DFT results

## Zr3Ge (I-4)
HISS results
density of states within about 0.4 eV of the Fermi energy: 0.712 states/eV per atom

## orthorhombic TiV₅W₆ (Immm)
rMS-RPBEl results
theoretical band gap: 0.00 eV

## AgCuIn4 (P4/mmm)
SevenNet-l3i5 (machine-learned potential) results
modulus of rigidity (Hill average): 9.30 GPa
aggregate Young's modulus Y (VRH): 26.24 GPa
C11: 64.01 GPa
C12: 43.12 GPa
C13: 41.96 GPa
C33: 58.51 GPa

## triclinic NiV₂F₁₂ (P-1), neutral Va_F center (site 3 of 6), 45-atom simulation cell
HSE results
theoretical energy separation between the highest filled and lowest empty states: 2.197 eV
net spin magnetic moment per cell: 7 Bohr magnetons
largest local magnetic moment (spin contribution): 1.794 Bohr magnetons